1. Rb₂WClI₃Br₂ (Cm): PET-MAD-S 1.6 (machine-learned potential) (remark: doubtful: the cell and its end members may not have kept one structure) excess enthalpy over a mechanical mixture of I4mm Rb₂WClBr₅ and I4mm Rb₂WClI₅ -0.196 meV per atom